Computed values

1. hydroxyl-covered anatase TiO2(001) with a terminal OH density of 4.7 × 10¹⁴ cm⁻², O atom (bonded to Mo) of intact adsorbed MoOCl4, coverage 0.78 per nm²: r²SCAN ΔSCF on r²SCAN+rVV10 geometries (remark: its lab check passed, but had no case like this; the real surface's full reconstruction is left out; less sure, as electrons probably drifted into a level that the hole pulls down) O 1s BE (vs. E_vac of the adsorbate-free surface, one-point calibration to experiment) 537.50 eV, binding energy offset of the oxygen 1s photoemission peak from the substrate's own peak 1.85 eV, O 1s XPS shift due to final-state effects, measured from the substrate's own peak 0.12 eV
2. c-indium(III) oxide, cobalt-on-indium substitution (CoIn), charge -1, spin 3/2, on the In site with 6 O at a mean 2.19 Å, about C2 symmetry, nucleus: Co with 6 O at 2.09 to 2.24 Å, part of the defect and with the most spin: DD-PBE0 on HSE06 geometries (remark: not checked against measurements) ⁵⁹Co nuclear quadrupole coupling constant 66.4 MHz
3. clean NiAl(110) surface, ordered monolayer of the phosphonic acid C18H39O3P (R-PO(OH)2 → RPO3H* + ½ H2, R = octadecyl), 4.33 molecules per nm², 1 per cell: optB88-vdW on rev-vdW-DF2 geometries (remark: not checked against measurements) energy change per molecule on reaction of the gas with the uncoated surface (negative if energy is released) -4.58 eV
4. amorphous Ga2O3, O atom (bonded to 3 Ga at 1.82 to 1.99 Å), defect-free, quenched sample 5: HSE06 on r²SCAN geometries (remark: such values missed their lab check; a learned potential made the glass) ¹⁷O C_Q 5.48 MHz